DFT results

- Y₂AuZn₃ (space group Fmmm): DFT (r2SCAN) imaginary part of the dielectric constant due to interband transitions at 3 eV 5.5, imaginary part of the dielectric constant due to interband transitions at 5 eV 7.9
- Sc₂MgPd₅ (space group Pbam): DFT (r2SCAN) imaginary part of the dielectric constant due to interband transitions at 3 eV 15, imaginary part of the dielectric constant due to interband transitions at 5 eV 8.1
- WCr₂B₄ (space group Immm): DFT (r2SCAN) imaginary part of the dielectric constant due to interband transitions at 0.5 eV 88, imaginary part of the dielectric constant due to interband transitions at 0.75 eV 67, imaginary part of the dielectric constant due to interband transitions at 1 eV 53, imaginary part of the dielectric constant due to interband transitions at 1.25 eV 49, imaginary part of the dielectric constant due to interband transitions at 1.5 eV 37, imaginary part of the dielectric constant due to interband transitions at 2 eV 23
- V2W3Mo3 (space group Immm): DFT (r2SCAN) imaginary part of the dielectric constant due to interband transitions at 0.5 eV 61, imaginary part of the dielectric constant due to interband transitions at 0.75 eV 39, imaginary part of the dielectric constant due to interband transitions at 1 eV 37, imaginary part of the dielectric constant due to interband transitions at 1.25 eV 36, imaginary part of the dielectric constant due to interband transitions at 1.5 eV 35, imaginary part of the dielectric constant due to interband transitions at 2 eV 25
- Ru₄IrGa₅ (space group P4/mmm): DFT (r2SCAN) imaginary part of the dielectric constant due to interband transitions at 0.5 eV 36, imaginary part of the dielectric constant due to interband transitions at 0.75 eV 12, imaginary part of the dielectric constant due to interband transitions at 1 eV 6.3, imaginary part of the dielectric constant due to interband transitions at 1.25 eV 5.0, imaginary part of the dielectric constant due to interband transitions at 1.5 eV 4.5, imaginary part of the dielectric constant due to interband transitions at 2 eV 6.3
- FeNiRh₂ (space group I4̄m2): DFT (r2SCAN) imaginary part of the dielectric constant due to interband transitions at 3 eV 18, imaginary part of the dielectric constant due to interband transitions at 5 eV 6.1
- Ca2CuSn6 (space group Amm2): DFT (r2SCAN) imaginary part of the dielectric constant due to interband transitions at 0.5 eV 64, imaginary part of the dielectric constant due to interband transitions at 0.75 eV 39, imaginary part of the dielectric constant due to interband transitions at 1 eV 40, imaginary part of the dielectric constant due to interband transitions at 1.25 eV 33, imaginary part of the dielectric constant due to interband transitions at 1.5 eV 25, imaginary part of the dielectric constant due to interband transitions at 2 eV 22
- SrGa (space group Cmcm): DFT (r2SCAN) imaginary part of the dielectric constant due to interband transitions at 3 eV 7.0, imaginary part of the dielectric constant due to interband transitions at 5 eV 5.4
- Ba₃Pt₂Sb₃ (space group Cmcm): r2SCAN+rVV10 imaginary part of the dielectric constant due to interband transitions at 3 eV 12, imaginary part of the dielectric constant due to interband transitions at 5 eV 7.1
- Ca4GaP (space group P4/mmm): DFT (r2SCAN) imaginary part of the dielectric constant due to interband transitions at 0.5 eV 7.8, imaginary part of the dielectric constant due to interband transitions at 0.75 eV 6.6, imaginary part of the dielectric constant due to interband transitions at 1 eV 7.2, imaginary part of the dielectric constant due to interband transitions at 1.25 eV 10, imaginary part of the dielectric constant due to interband transitions at 1.5 eV 10, imaginary part of the dielectric constant due to interband transitions at 2 eV 6.2
- MgRh₂Al₂ (space group P4/mbm): DFT (r2SCAN) imaginary part of the dielectric constant due to interband transitions at 0.5 eV 66, imaginary part of the dielectric constant due to interband transitions at 0.75 eV 34, imaginary part of the dielectric constant due to interband transitions at 1 eV 21, imaginary part of the dielectric constant due to interband transitions at 1.25 eV 16, imaginary part of the dielectric constant due to interband transitions at 1.5 eV 16, imaginary part of the dielectric constant due to interband transitions at 2 eV 12
- Sc2S (space group P63/mmc): DFT (r2SCAN) imaginary part of the dielectric constant due to interband transitions at 3 eV 5.7, imaginary part of the dielectric constant due to interband transitions at 5 eV 7.3
- Sr₂CuAl (space group R3m): r2SCAN+rVV10 imaginary part of the dielectric constant due to interband transitions at 0.5 eV 54, imaginary part of the dielectric constant due to interband transitions at 0.75 eV 51, imaginary part of the dielectric constant due to interband transitions at 1 eV 28, imaginary part of the dielectric constant due to interband transitions at 1.25 eV 20, imaginary part of the dielectric constant due to interband transitions at 1.5 eV 12, imaginary part of the dielectric constant due to interband transitions at 2 eV 5.2
- TiTaCr (space group Imma): DFT (r2SCAN) imaginary part of the dielectric constant due to interband transitions at 3 eV 20, imaginary part of the dielectric constant due to interband transitions at 5 eV 12
- Sc₆Sn₂As (space group P6̄2m): DFT (r2SCAN) imaginary part of the dielectric constant due to interband transitions at 3 eV 11, imaginary part of the dielectric constant due to interband transitions at 5 eV 8.9
- Sr₂AuSn (space group P4/mmm): DFT (r2SCAN) imaginary part of the dielectric constant due to interband transitions at 3 eV 7.3, imaginary part of the dielectric constant due to interband transitions at 5 eV 4.8
- Ca₂Pt₂InSn₃ (space group Cm): DFT (r2SCAN) imaginary part of the dielectric constant due to interband transitions at 0.5 eV 38, imaginary part of the dielectric constant due to interband transitions at 0.75 eV 29, imaginary part of the dielectric constant due to interband transitions at 1 eV 26, imaginary part of the dielectric constant due to interband transitions at 1.25 eV 22, imaginary part of the dielectric constant due to interband transitions at 1.5 eV 19, imaginary part of the dielectric constant due to interband transitions at 2 eV 19
- Ca₂Rh₃PtGe₄ (space group P4̄m2): DFT (r2SCAN) imaginary part of the dielectric constant due to interband transitions at 0.5 eV 92, imaginary part of the dielectric constant due to interband transitions at 0.75 eV 55, imaginary part of the dielectric constant due to interband transitions at 1 eV 39, imaginary part of the dielectric constant due to interband transitions at 1.25 eV 34, imaginary part of the dielectric constant due to interband transitions at 1.5 eV 24, imaginary part of the dielectric constant due to interband transitions at 2 eV 9.5
- PtInBi (space group F4̄3m): DFT (r2SCAN) imaginary part of the dielectric constant due to interband transitions at 3 eV 12, imaginary part of the dielectric constant due to interband transitions at 5 eV 10
- Ba₂GeSbAs (space group P2₁/m): r2SCAN+rVV10 imaginary part of the dielectric constant due to interband transitions at 0.5 eV 18, imaginary part of the dielectric constant due to interband transitions at 0.75 eV 13, imaginary part of the dielectric constant due to interband transitions at 1 eV 9.5, imaginary part of the dielectric constant due to interband transitions at 1.25 eV 7.1, imaginary part of the dielectric constant due to interband transitions at 1.5 eV 5.3, imaginary part of the dielectric constant due to interband transitions at 2 eV 7.4
- Ca2SnBi5 (space group Cmmm): r2SCAN+rVV10 imaginary part of the dielectric constant due to interband transitions at 0.5 eV 106, imaginary part of the dielectric constant due to interband transitions at 0.75 eV 73, imaginary part of the dielectric constant due to interband transitions at 1 eV 56, imaginary part of the dielectric constant due to interband transitions at 1.25 eV 35, imaginary part of the dielectric constant due to interband transitions at 1.5 eV 30, imaginary part of the dielectric constant due to interband transitions at 2 eV 14
- TiNb₂AuN (space group P4/mmm): DFT (r2SCAN) imaginary part of the dielectric constant due to interband transitions at 3 eV 14, imaginary part of the dielectric constant due to interband transitions at 5 eV 7.0
- Y₆Pt₂Te₃S (space group C2/m): r2SCAN+rVV10 imaginary part of the dielectric constant due to interband transitions at 3 eV 8.5, imaginary part of the dielectric constant due to interband transitions at 5 eV 8.6
- CoRhSb₂ (space group P3̄m1): DFT (r2SCAN) imaginary part of the dielectric constant due to interband transitions at 3 eV 10, imaginary part of the dielectric constant due to interband transitions at 5 eV 11